{"formula": "α-PbO2-type SnO2", "case": "stress-free", "xc": "HSE06 on r2SCAN+rVV10 geometries", "remark": "the same calculation in r2SCAN+rVV10 missed its lab check; the α-PbO2-type cell's phonons weren't tested", "energy relative to rutile [meV per formula unit]": 57.6}
{"formula": "TiO2 in the α-PbO2 structure with 1 Ti replaced by Be and 1 oxygen vacancy in a cell of 12 formula units", "case": "lowest arrangement found, stress-free", "xc": "LDA", "remark": "the same calculation in r2SCAN+rVV10 missed its lab check; these methods wrongly put other TiO2 phases below rutile; the α-PbO2-type cell's phonons weren't tested", "energy relative to rutile [meV per formula unit]": -14.6}
{"formula": "TiO2 in the α-PbO2 structure with 2 Ti replaced by Al and 1 oxygen vacancy in a cell of 8 formula units", "case": "lowest arrangement found, stress-free", "xc": "HSE06 on r2SCAN+rVV10 geometries", "remark": "the same calculation in r2SCAN+rVV10 missed its lab check; a lower form of the rutile cell exists; a lower form of the α-PbO2-type cell exists; these methods wrongly put other TiO2 phases below rutile; the α-PbO2-type cell's phonons weren't tested", "energy relative to rutile [meV per formula unit]": 28.0}
{"formula": "TiO2 in the α-PbO2 structure with 2 Ti replaced by Lu and 1 oxygen vacancy in a cell of 12 formula units", "case": "lowest arrangement found, stress-free", "xc": "r2SCAN+rVV10", "remark": "this method missed its lab check; the rutile cell can't hold a distortion that may lower it; the α-PbO2-type cell is partly reconstructed; these methods wrongly put other TiO2 phases below rutile; the α-PbO2-type cell's phonons weren't tested", "energy relative to rutile [meV per formula unit]": -60.7}
{"formula": "indium- and fluorine-doped TiO2 anatase (2 In in place of titanium and 2 F in place of oxygen in 8 formula units)", "case": "lowest arrangement found, stress-free", "xc": "LDA", "remark": "the same calculation in r2SCAN+rVV10 missed its lab check; these methods wrongly put other TiO2 phases below rutile", "energy relative to rutile [meV per formula unit]": 23.0}
{"formula": "brookite TiO2 with 2 Al for Ti and 2 Sb for Ti in 8 formula units", "case": "lowest arrangement found, stress-free", "xc": "PBEsol", "remark": "the same calculation in r2SCAN+rVV10 missed its lab check; these methods wrongly put other TiO2 phases below rutile; the brookite cell's phonons weren't tested", "energy relative to rutile [meV per formula unit]": 69.3}
{"formula": "S-substituted α-PbO2-type TiO2 (1 S_O per 8 f.u.)", "case": "stress-free", "xc": "r2SCAN+rVV10", "remark": "this method missed its lab check; functionals give different forms of the α-PbO2-type cell; these methods wrongly put other TiO2 phases below rutile; the α-PbO2-type cell's phonons weren't tested", "energy relative to rutile [meV per formula unit]": -24.3}
{"formula": "anatase-phase TiO2 in which 1 Sc and 1 V replace Ti atoms in a cell of 8 formula units", "case": "lowest arrangement found, stress-free", "xc": "r2SCAN+rVV10", "remark": "this method missed its lab check; these methods wrongly put other TiO2 phases below rutile", "energy relative to rutile [meV per formula unit]": 21.9}
{"formula": "anatase TiO2 with 1 N for O and 1 F for O in 8 formula units", "case": "lowest arrangement found, stress-free", "xc": "PBEsol", "remark": "the same calculation in r2SCAN+rVV10 missed its lab check; these methods wrongly put other TiO2 phases below rutile", "energy relative to rutile [meV per formula unit]": -55.0}
{"formula": "α-PbO2-structured TiO2 with 1 Ti replaced by Y and 1 O replaced by F in a cell of 8 formula units", "case": "lowest arrangement found, stress-free", "xc": "r2SCAN+rVV10", "remark": "this method missed its lab check; the α-PbO2-type cell is partly reconstructed; these methods wrongly put other TiO2 phases below rutile; the α-PbO2-type cell's phonons weren't tested", "energy relative to rutile [meV per formula unit]": -43.9}
{"formula": "anatase TiO2 with 1 Bi for Ti and 1 interstitial H in 8 formula units", "case": "lowest arrangement found, stress-free", "xc": "r2SCAN+rVV10", "remark": "this method missed its lab check; these methods wrongly put other TiO2 phases below rutile", "energy relative to rutile [meV per formula unit]": -6.1}
{"formula": "α-PbO2 form of TiO2 co-doped on the Ti sublattice with 2 Sc and 2 Sb per 8 formula units", "case": "lowest arrangement found, stress-free", "xc": "r2SCAN+rVV10", "remark": "this method missed its lab check; the α-PbO2-type cell is partly reconstructed; these methods wrongly put other TiO2 phases below rutile; the α-PbO2-type cell's phonons weren't tested", "energy relative to rutile [meV per formula unit]": -58.3}
{"formula": "α-PbO2-type TiO2 with 1 In for Ti and 1 P for Ti in 8 formula units", "case": "lowest arrangement found, stress-free", "xc": "HSE06 on r2SCAN+rVV10 geometries", "remark": "the same calculation in r2SCAN+rVV10 missed its lab check; these methods wrongly put other TiO2 phases below rutile; the α-PbO2-type cell's phonons weren't tested", "energy relative to rutile [meV per formula unit]": -64.0}
{"formula": "brookite TiO2 alloyed with Hf on the Ti sublattice (3 Hf per 8 formula units)", "case": "one quasi-random cell, stress-free", "xc": "r2SCAN+rVV10", "remark": "this method missed its lab check; these methods wrongly put other TiO2 phases below rutile; the brookite cell's phonons weren't tested", "energy relative to rutile [meV per formula unit]": -13.0}
{"formula": "α-PbO2 form of TiO2 co-doped on the Ti sublattice with 1 Be and 2 Ta per 8 formula units", "case": "lowest arrangement found, stress-free", "xc": "r2SCAN+rVV10", "remark": "this method missed its lab check; the rutile cell is partly reconstructed; the α-PbO2-type cell is partly reconstructed; these methods wrongly put other TiO2 phases below rutile; the α-PbO2-type cell's phonons weren't tested", "energy relative to rutile [meV per formula unit]": 1.3}
{"formula": "anatase-type TiO2 containing 1 oxygen vacancy and 2 Ti-site Gd for every 16 formula units", "case": "lowest arrangement found, stress-free", "xc": "LDA", "remark": "the same calculation in r2SCAN+rVV10 missed its lab check; the rutile cell is partly reconstructed; the rutile cell can't hold a distortion that may lower it; the anatase cell is probably only metastable; these methods wrongly put other TiO2 phases below rutile", "energy relative to rutile [meV per formula unit]": -19.9}
{"formula": "α-PbO2-structured TiO2 with 1 Ti replaced by Sb and 1 O replaced by N in a cell of 8 formula units", "case": "lowest arrangement found, stress-free", "xc": "HSE06 on r2SCAN+rVV10 geometries", "remark": "the same calculation in r2SCAN+rVV10 missed its lab check; these methods wrongly put other TiO2 phases below rutile; the α-PbO2-type cell's phonons weren't tested", "energy relative to rutile [meV per formula unit]": 4.4}
{"formula": "anatase TiO2 with 1 Er for Ti and 1 F for O in 8 formula units", "case": "lowest arrangement found, stress-free", "xc": "HSE06 on r2SCAN+rVV10 geometries", "remark": "the same calculation in r2SCAN+rVV10 missed its lab check; these methods wrongly put other TiO2 phases below rutile", "energy relative to rutile [meV per formula unit]": -104.9}
{"formula": "α-PbO2-type TiO2 with 1 Hf for Ti in 16 formula units", "case": "stress-free", "xc": "HSE06 on r2SCAN+rVV10 geometries", "remark": "the same calculation in r2SCAN+rVV10 missed its lab check; these methods wrongly put other TiO2 phases below rutile; the α-PbO2-type cell's phonons weren't tested", "energy relative to rutile [meV per formula unit]": -16.1}
{"formula": "anatase-type TiO2 containing 1 oxygen vacancy and 1 Ti-site Sr for every 16 formula units", "case": "lowest arrangement found, stress-free", "xc": "PBEsol", "remark": "the same calculation in r2SCAN+rVV10 missed its lab check; the rutile cell is partly reconstructed; the rutile cell can't hold a distortion that may lower it; these methods wrongly put other TiO2 phases below rutile", "energy relative to rutile [meV per formula unit]": -77.2}
{"formula": "TiO2 in the α-PbO2 structure with 1 Ti replaced by Ca and 1 oxygen vacancy in a cell of 8 formula units", "case": "lowest arrangement found, stress-free", "xc": "PBEsol", "remark": "the same calculation in r2SCAN+rVV10 missed its lab check; the α-PbO2-type cell is partly reconstructed; these methods wrongly put other TiO2 phases below rutile; the α-PbO2-type cell's phonons weren't tested", "energy relative to rutile [meV per formula unit]": -51.2}
{"formula": "α-PbO2 form of TiO2 co-doped on the Ti sublattice with 1 B and 1 Ta per 8 formula units", "case": "lowest arrangement found, stress-free", "xc": "r2SCAN+rVV10", "remark": "this method missed its lab check; these methods wrongly put other TiO2 phases below rutile; the α-PbO2-type cell's phonons weren't tested", "energy relative to rutile [meV per formula unit]": 1.3}
{"formula": "anatase TiO2 with 2 Ga for Ti and 2 interstitial H in 8 formula units", "case": "lowest arrangement found, stress-free", "xc": "PBEsol", "remark": "the same calculation in r2SCAN+rVV10 missed its lab check; these methods wrongly put other TiO2 phases below rutile", "energy relative to rutile [meV per formula unit]": 2.4}
{"formula": "TiO2 in the α-PbO2 structure with 1 Ti replaced by Pb and 1 oxygen vacancy in a cell of 12 formula units", "case": "lowest arrangement found, stress-free", "xc": "r2SCAN+rVV10", "remark": "this method missed its lab check; the rutile cell is partly reconstructed; the rutile cell can't hold a distortion that may lower it; the α-PbO2-type cell is partly reconstructed; these methods wrongly put other TiO2 phases below rutile; the α-PbO2-type cell's phonons weren't tested", "energy relative to rutile [meV per formula unit]": -56.2}